First-principles data

[DFT-r2SCAN] Ta-Rh-Pd compound Ta₅Rh₄Pd in P4/mmm, No. 123: Ta 5d partial density of states at the Fermi level per eV per Ta atom = 0.91, Rh 4d partial density of states at the Fermi level per eV per Rh atom = 0.38, Pd 4d partial density of states at the Fermi level per eV per Pd atom = 0.28
[DFT-r2SCAN] thulium iron germanide (Tm₉Fe₁₀Ge₁₀) in Immm, No. 71: Tm 5d partial density of states at the Fermi level per eV per Tm atom = 0.44, Fe 3d partial density of states at the Fermi level per eV per Fe atom = 0.70, Ge 4s partial density of states at the Fermi level per eV per Ge atom = 0.013, Ge 4p partial density of states at the Fermi level per eV per Ge atom = 0.17
[DFT-r2SCAN] HfCr2Pt9 in P4/mmm: Hf 5d partial density of states at the Fermi level per eV per Hf atom = 0.15, Cr 3d partial density of states at the Fermi level per eV per Cr atom = 1.39, Pt 5d partial density of states at the Fermi level per eV per Pt atom = 0.90
[DFT-r2SCAN] titanium chromium boride (Ti₃CrB₄) in Pm, No. 6: Ti 3d partial density of states at the Fermi level per eV per Ti atom = 0.59, Cr 3d partial density of states at the Fermi level per eV per Cr atom = 0.88, B 2p partial density of states at the Fermi level per eV per B atom = 0.063
[DFT-r2SCAN] copper manganese indium sulfide (CuMnIn₄S₈) in R3m, No. 160: Cu 3d partial density of states at the Fermi level per eV per Cu atom = 0.46, Mn 3d partial density of states at the Fermi level per eV per Mn atom = 0.61, In 5s partial density of states at the Fermi level per eV per In atom = 0.005, In 5p partial density of states at the Fermi level per eV per In atom = 0.011, S 3p partial density of states at the Fermi level per eV per S atom = 0.24
[DFT-r2SCAN] Ti-Ni-Ga compound TiNi₄Ga in C2/m, No. 12: Ti 3d partial density of states at the Fermi level per eV per Ti atom = 0.65, Ni 3d partial density of states at the Fermi level per eV per Ni atom = 0.45, Ga 4s partial density of states at the Fermi level per eV per Ga atom = 0.052, Ga 4p partial density of states at the Fermi level per eV per Ga atom = 0.24
[DFT-r2SCAN] MgHfPt2 in Fm-3m: Hf 5d partial density of states at the Fermi level per eV per Hf atom = 0.67, Pt 5d partial density of states at the Fermi level per eV per Pt atom = 0.28
[r2SCAN+rVV10] As1 Ca2 In1 Sb1 in P2₁/m, No. 11: As 4p partial density of states at the Fermi level per eV per As atom = 0.027